Computed values

We ran r2SCAN on r2SCAN+rVV10 geometries on a substrate-free ZrO₂ film 6 cation layers thick, cut parallel to the (010) plane of the monoclinic P21/c crystal (with 1 adsorbed H₂O per face in a 27 Å² surface unit cell) (remark: not checked against measurements; sensitive to the arrangement of H) and found that its abs. face-to-face vacuum-level offset is 0.27 eV. When a substrate-free Hf₀.₅Zr₀.₅O₂ film 6 cation layers thick, cut parallel to the (010) plane of the monoclinic P21/c crystal (alternating Hf and Zr planes, 2 HF adsorbed per 27 Å² cell on each surface) is calculated with r2SCAN+rVV10 (remark: not checked against measurements; sensitive to the arrangement of H), the abs. face-to-face vacuum-level offset is 0.01 eV and the ΔIP vs. bare film (bulk VBM reference, mean of both surfaces) is -0.58 eV. When a substrate-free HfO₂ film 3 cation layers thick, cut parallel to the (111) plane of the monoclinic P21/c crystal (with 4 adsorbed H₂O per face in a 49 Å² surface unit cell) is calculated with LDA on r2SCAN+rVV10 geometries (remark: not checked against measurements; sensitive to the arrangement of H), the abs. face-to-face vacuum-level offset is 0.00 eV. When a wurtzite AlN (101̄0) slab model (space group P63mc, 6 cation layers, no substrate) (2×1 supercell, 3 H₂O adsorbed on each surface per 31 Å² cell) is calculated with r2SCAN+rVV10 (remark: not checked against measurements; some molecules are loosely bound and turn easily; sensitive to the arrangement of H), the abs. face-to-face vacuum-level offset is 0.00 eV and the ΔIP vs. bare film (bulk VBM reference, mean of both surfaces) is 0.21 eV.